{"compound": "Pd8InGa2", "space_group": "Immm", "system": "Au substituting for Pd (next to 2 Ga, 2 In and 7 Pd), 1 in 24", "method": "optPBE-vdW", "remark": "doubtful: it includes the strain energy of another functional's geometry", "substitution energy [eV]": 0.12}
{"compound": "Hf3ZrC2N2", "space_group": "P4mm", "system": "phosphorus substituting for carbon (next to 5 Hf and 1 Zr), substitution level 1/8", "method": "r²SCAN+rVV10", "remark": "doubtful: it includes the strain energy of another functional's geometry", "substitution energy [eV]": 1.72}
{"compound": "(100) CrCoPt2 surface", "space_group": "I4/mmm", "system": "film 5.6 angstroms in thickness", "method": "DFT (PBEsol)", "remark": "not the ground state", "work function [eV]": 5.11}
{"compound": "Ni2AgAl3", "space_group": "P4/mmm", "method": "HSE06 hybrid DFT", "bulk modulus B [GPa]": 134}
{"compound": "(100) BaMg2Sn2 surface", "space_group": "P4/nmm", "system": "film 7.3 angstroms in thickness", "method": "HSE06 hybrid DFT", "work function [eV]": 3.54}
{"compound": "(100) MnCo4Ni4 surface", "space_group": "I4/mmm", "system": "film 7.4 angstroms in thickness", "method": "r2SCAN meta-GGA", "calculated E_gap [eV]": 0.00}
{"compound": "SrCaIrPtSn4", "space_group": "Amm2", "method": "BLYP", "electronic DOS in a window of about ±0.4 eV centered on the Fermi energy [states/eV per atom]": 0.452, "energy of mixing ΔE_mix (reference states: Sr2IrPtSn4 and Ca2IrPtSn4, both in space group Amm2) [meV atom⁻¹]": -0.032}
{"compound": "marcasite-type NiSe2", "space_group": "Pnnm", "method": "r²SCAN+rVV10", "electronic DOS in a window of about ±0.2 eV centered on the Fermi energy [states/eV per atom]": 0.595}